DFT results

Within HSE06, a neutral Hf-on-Co antisite defect (9-fold site) in AlCoHf (space group P31m, trigonal) (27-site supercell, all Δμ = 0 relative to the elemental phases) (remark: doubtful: it includes the strain energy of another functional's geometry) is found to have a formation energy of 2.8 eV.

Mo4S10Ta (space group Cm, monoclinic) was studied in HSE06+D3(BJ) (remark: doubtful: it includes the strain energy of another functional's geometry), where its formation energy equals -1.1 eV/atom.

Within HSE06, a (001) film of Pt4Ti (≈14-Å-thick layer with the outermost Pt substituted by Au, indices in the ordered crystal's lattice basis) is found to have a work function of 5.2 eV.

Within GAM, GaInSe3 (space group P21/m, monoclinic) is found to have a mean electron effective mass of 0.12 m_e.

a B19 IrW(110) slab (8.2 Å thick layer) was studied in r2SCAN+SOC, where its density of states within about 0.2 eV of the Fermi level equals 0.777 states/eV per atom.

Ga replacing Zn in F8MgSrZn2 (space group Cmmm, orthorhombic) (1 out of 8) was studied in HSE06 (remark: doubtful: a missing or small moment may come from starting with too little spin, or none), where its theoretical widest gap near the Fermi level equals 6.490 eV and its theoretical gap between filled and empty levels equals 0.000 eV.

Within HSE06, the (010) surface of Hf2Te3 (space group P21/m) (9.7 Å film) is found to have a work function of 4.3 eV.

A neutral Bi vacancy defect in BiCaNa3Sb2Sr2 (space group Amm2, orthorhombic) (36-site supercell, all Δμ = 0 relative to the elemental phases) was studied in PET-OMat-S+D3(BJ) (machine-learned potential), where its formation energy equals 2.6 eV.

a Co3Ni(10-10) slab (space group P63/mmc, hexagonal) (8.5 Å thick layer) was studied in HISS (remark: doubtful: the cells may be in different spin or electronic states, so their differences needn't come from the stated change), where its density of states within about 0.2 eV of the Fermi level equals 0.152 states/eV per atom, its spin polarisation near the Fermi level equals 36.59 % and its largest spin moment on one atom equals 2.155 μB.

Within SevenNet-0 (machine-learned potential), a neutral S vacancy defect in LaPSY (space group R3m, rhombohedral) (52-site supercell, all Δμ = 0 relative to the elemental phases) is found to have a formation energy of 4.7 eV.

Within r2SCAN, Al replacing Ni in AgNiTi (space group I4mm, tetragonal) (1 out of 9) is found to have a lattice constant a of 3.195 Å, a lattice constant c of 8.635 Å, a mean distance from the doped site to its 9 nearest neighbours of 2.713 Å and a change in volume per atom of 1.445 %.

Within r2SCAN, the neutral N interstitial in GeNbSi3W (space group P4mm, tetragonal) (cell size N_atoms = 24) is found to have a largest shift of a host atom of 0.170 Å.

Al8FeRh2 (space group Immm, orthorhombic) was studied in HSE06 (remark: not the ground state), where its density of states within about 0.4 eV of the Fermi level equals 0.171 states/eV per atom, its spin polarisation near the Fermi level equals 28.66 % and its largest spin moment on one atom equals 2.192 μB.

BaCu2O4Pd (space group Ama2, orthorhombic) was studied in MACE-MPA-0 (machine-learned potential), where its formation energy equals -1.1 eV/atom.

Within PBEsol, an AsF5ORb2(100) slab (space group I4mm, tetragonal) (8.9 Å thick layer) is found to have a theoretical band gap of 3.3 eV.

Within HSE06, Ba9In4 (space group I4/m) (remark: doubtful: it includes the strain energy of another functional's geometry) is found to have a formation energy of -0.3 eV/atom.